Simulation summary

BEEF-vdW run on Ge2HfTiV2 (Cmcm, #63) finished: density of states within about 0.4 eV of the Fermi level = 0.650 states/eV per atom
PBEsol run on Ge3Sn2 (Cm, #8), neutral Ge_Sn defect (site 1 of 4), 30-atom cell finished: density of states within about 0.4 eV of the Fermi level = 0.080 states/eV per atom
PBEsol run on Ag3Al4Ba2Sn (C222, #21), Ge_Al defect (site 3 of 3), 1 in 12 finished: density of states within about 0.4 eV of the Fermi level = 0.515 states/eV per atom
HSE06 run on Ni7Pd5 (Cmmm, #65) finished: density of states within about 0.4 eV of the Fermi level = 0.338 states/eV per atom, spin polarisation near the Fermi level = -28.68 %, largest spin moment on one atom = 1.292 μB
r2SCAN run on BiNb5 (C2/m, #12), Sn_Bi defect, 1 in 4 finished: density of states within about 0.4 eV of the Fermi level = 0.773 states/eV per atom
r2SCAN run on PtRh2Zr5 (Fmmm, #69), Au_Rh defect, 1 in 8 finished: density of states within about 0.4 eV of the Fermi level = 1.019 states/eV per atom
HSE06 run on CNNb2 (P63/mmc, #194) finished: density of states within about 0.4 eV of the Fermi level = 0.318 states/eV per atom
r2SCAN+D3(BJ)-ATM run on Nb2Si6Ti (C222, #21), Al_Si defect (next to 4 Nb, 9 Si and 1 Ti), 1 in 24 finished: density of states within about 0.4 eV of the Fermi level = 0.269 states/eV per atom
r2SCAN run on Al4CoIr2Ni (P4/mmm, #123), neutral Al_Ni defect, 32-atom cell finished: density of states within about 0.4 eV of the Fermi level = 0.295 states/eV per atom, spin polarisation near the Fermi level = 25.97 %, net spin moment of the cell = 3.755 μB, largest spin moment on one atom = 1.077 μB
HSE06 run on HfNbTi3C5 (R3m), W substituting for Ti (site 3 of 3), 1 in 12 finished: density of states within about 0.4 eV of the Fermi level = 0.184 states/eV per atom
HISS run on AgLa2Ni4Si3 (P-4m2, #115) finished: density of states within about 0.4 eV of the Fermi level = 0.462 states/eV per atom
r2SCAN run on AlMn6Sn5Zr (P-6m2, #187), neutral Al_Sn defect (site 3 of 4), 39-atom cell finished: density of states within about 0.4 eV of the Fermi level = 0.517 states/eV per atom, spin polarisation near the Fermi level = -21.77 %, largest spin moment on one atom = 2.660 μB
vdW-DF-C09 run on AlBa2In4Mg3 (C222, #21), Sn_Mg defect (4-fold site), 1 in 9 finished: density of states within about 0.4 eV of the Fermi level = 0.425 states/eV per atom
PBEsol run on AlCo2Ga3Hf2Ir4Ti4 (Fmm2, #42) finished: density of states within about 0.4 eV of the Fermi level = 0.741 states/eV per atom, energy of mixing from Ti2HfIr2CoAl2 and Ti2HfIr2CoGa2 in the P-4m2 structure = 1.489 meV/atom
r2SCAN run on W2Ru3Ir3 (P-6m2), neutral W-on-Ru antisite, 24-atom cell finished: density of states within about 0.4 eV of the Fermi level = 0.588 states/eV per atom
HSE06 run on Ag5Au3In4 (P3m1, #156), neutral v_Ag defect (next to 9 Ag and 3 In), 48-atom cell finished: density of states within about 0.4 eV of the Fermi level = 0.250 states/eV per atom
r2SCAN+D3(BJ)-ATM+SOC run on Mg2Y (I41/amd) finished: density of states within about 0.4 eV of the Fermi level = 0.866 states/eV per atom
r2SCAN run on CaLa2Mg (P4mm, #99), neutral La_Ca defect, 32-atom cell finished: density of states within about 0.4 eV of the Fermi level = 1.158 states/eV per atom
PBEsol run on InSr2 (P31m, #157) finished: density of states within about 0.4 eV of the Fermi level = 0.951 states/eV per atom
HSE06 run on Ir6InAl (P4/mmm), neutral In vacancy, 32-atom cell finished: density of states within about 0.4 eV of the Fermi level = 0.715 states/eV per atom
rev-vdW-DF2 run on Nb4W2Si3Ge (Amm2) finished: density of states within about 0.4 eV of the Fermi level = 0.588 states/eV per atom
LDA run on Mg14CrGa (P-6m2), neutral Mg vacancy (next to 2 Ga and 10 Mg), 32-atom cell finished: density of states within about 0.4 eV of the Fermi level = 0.386 states/eV per atom, spin polarisation near the Fermi level = -6.14 %, largest spin moment on one atom = 4.311 μB
LDA run on AlInMg (I4mm, #107) finished: density of states within about 0.4 eV of the Fermi level = 0.450 states/eV per atom
HSE12s run on GaRhSr2 (R3m, #160), Sn_Ga defect, 1 in 7 finished: density of states within about 0.4 eV of the Fermi level = 0.657 states/eV per atom